Calculated properties

Fe5PbAl4 intermetallic (space group P4/mmm) was studied in PBEsol, where its density equals 7.595 g/cm³, its mean distance to the nearest neighbour equals 2.523 Å, its lattice constant a equals 2.905 Å, its lattice constant c equals 15.40 Å and its mean distance from the Pb site to its 8 nearest neighbours equals 2.911 Å.